| crystal | symmetry | functional | result |
|---|---|---|---|
| B4V3 | Immm, #71 | DFT-r2SCAN | average on-site force constant of V 307 N/m; average on-site force constant of B 288 N/m |
| Ti2Ag | I4/mmm | DFT-r2SCAN | average on-site force constant of Ti 142 N/m; average on-site force constant of Ag 76 N/m |
| Ca3IrN3 | Cmcm, #63 | DFT-r2SCAN | average on-site force constant of Ca 114 N/m; average on-site force constant of Ir 399 N/m; average on-site force constant of N 177 N/m |
| Cd2(SO4)(OH)2 | C2/c | DFT-r2SCAN | average on-site force constant of Cd 146 N/m; average on-site force constant of H 275 N/m; average on-site force constant of S 1188 N/m; average on-site force constant of O 357 N/m |
| Nd2MoO6 | I41/acd | DFT-r2SCAN | average on-site force constant of Nd 216 N/m; average on-site force constant of Mo 874 N/m; average on-site force constant of O 217 N/m |
| 4M-FSeY | - | DFT-r2SCAN | average on-site force constant of Y 152 N/m; average on-site force constant of Se 100 N/m; average on-site force constant of F 106 N/m |
| C15 Cr2Hf | - | DFT-r2SCAN | average on-site force constant of Hf 150 N/m; average on-site force constant of Cr 147 N/m |
| AlCuSeTe | I2_12_12_1, #24 | DFT-r2SCAN | average on-site force constant of Cu 59 N/m; average on-site force constant of Al 148 N/m; average on-site force constant of Te 145 N/m; average on-site force constant of Se 131 N/m |
| Ag2ZnSnTe4 | I-4 | r2SCAN+rVV10 | average on-site force constant of Ag 52 N/m; average on-site force constant of Zn 83 N/m; average on-site force constant of Sn 145 N/m; average on-site force constant of Te 111 N/m |
| B6F2Li2O9 | Cc, #9 | DFT-r2SCAN | average on-site force constant of Li 51 N/m; average on-site force constant of B 648 N/m; average on-site force constant of O 472 N/m; average on-site force constant of F 213 N/m |
| monoclinic B3Ni4 | - | DFT-r2SCAN | average on-site force constant of Ni 192 N/m; average on-site force constant of B 186 N/m |
| C13H14Cl2CoN2 | Imm2 | r2SCAN+rVV10 | average on-site force constant of N 783 N/m; average on-site force constant of H 238 N/m; average on-site force constant of Co 180 N/m; average on-site force constant of C 784 N/m; average on-site force constant of Cl 64 N/m |
| AgCaLaTe3 | P2_1/m, #11 | r2SCAN+rVV10 | average on-site force constant of Ag 53 N/m; average on-site force constant of Ca 68 N/m; average on-site force constant of La 88 N/m; average on-site force constant of Te 79 N/m |
| triclinic P4Ru | - | DFT-r2SCAN | average on-site force constant of Ru 305 N/m; average on-site force constant of P 253 N/m |
| Co2KSe2 | I4/mmm, #139 | DFT-r2SCAN | average on-site force constant of K 27 N/m; average on-site force constant of Co 103 N/m; average on-site force constant of Se 119 N/m |
| AgZn2AlO4 | I-42m | DFT-r2SCAN | average on-site force constant of Ag 71 N/m; average on-site force constant of Zn 153 N/m; average on-site force constant of Al 432 N/m; average on-site force constant of O 227 N/m |
| LuO2Rb | R-3m, #166 | DFT-r2SCAN | average on-site force constant of Rb 60 N/m; average on-site force constant of Lu 228 N/m; average on-site force constant of O 135 N/m |
| MgN2Sn | Pna2_1, #33 | DFT-r2SCAN | average on-site force constant of Mg 169 N/m; average on-site force constant of Sn 367 N/m; average on-site force constant of N 246 N/m |
| LaCuTe2 | P21/c | r2SCAN+rVV10 | average on-site force constant of La 96 N/m; average on-site force constant of Cu 45 N/m; average on-site force constant of Te 95 N/m |
| CCr2PrSi2 | P4/mmm, #123 | DFT-r2SCAN | average on-site force constant of Pr 150 N/m; average on-site force constant of Cr 200 N/m; average on-site force constant of Si 141 N/m; average on-site force constant of C 197 N/m |
| GeKLaS4 | P2_1, #4 | r2SCAN+rVV10 | average on-site force constant of K 24 N/m; average on-site force constant of La 119 N/m; average on-site force constant of Ge 281 N/m; average on-site force constant of S 121 N/m |
| quadruple perovskite DyCu3Fe4O12 | Im-3 | r2SCAN+U | average on-site force constant of Dy 107 N/m; average on-site force constant of Cu 360 N/m; average on-site force constant of Fe 245 N/m; average on-site force constant of O 206 N/m |
| CuF12V2 | P-1, #2 | r2SCAN+rVV10 | average on-site force constant of Cu 228 N/m; average on-site force constant of V 676 N/m; average on-site force constant of F 170 N/m |
| Br2NbO | C2, #5 | r2SCAN+rVV10 | average on-site force constant of Nb 332 N/m; average on-site force constant of O 201 N/m; average on-site force constant of Br 99 N/m |
| F12Hf3ORb2 | R-3m, #166 | DFT-r2SCAN | average on-site force constant of Rb 44 N/m; average on-site force constant of Hf 444 N/m; average on-site force constant of O 292 N/m; average on-site force constant of F 131 N/m |
| PtSe4Sn | C2/m, #12 | r2SCAN+rVV10 | average on-site force constant of Pt 293 N/m; average on-site force constant of Sn 159 N/m; average on-site force constant of Se 132 N/m |
| Al3Mg2MnS8 | R-3m, #166 | DFT-r2SCAN | average on-site force constant of Mg 116 N/m; average on-site force constant of Mn 140 N/m; average on-site force constant of Al 128 N/m; average on-site force constant of S 136 N/m |
| L21 CuRh2Sn | - | DFT-r2SCAN | average on-site force constant of Rh 154 N/m; average on-site force constant of Cu 110 N/m; average on-site force constant of Sn 204 N/m |
| Mn2NiO8 | P-3, #147 | r2SCAN+U+rVV10 | average on-site force constant of Ni 203 N/m; average on-site force constant of Mn 1082 N/m; average on-site force constant of O 288 N/m |
| LaMg2Ni9 | R-3m, #166 | DFT-r2SCAN | average on-site force constant of La 115 N/m; average on-site force constant of Mg 77 N/m; average on-site force constant of Ni 129 N/m |
| Ge3S2Se | P2_1/m, #11 | r2SCAN+rVV10 | average on-site force constant of Ge 90 N/m; average on-site force constant of Se 104 N/m; average on-site force constant of S 96 N/m |
| CrN3Zn2 | Cmc2_1, #36 | DFT-r2SCAN | average on-site force constant of Zn 137 N/m; average on-site force constant of Cr 481 N/m; average on-site force constant of N 235 N/m |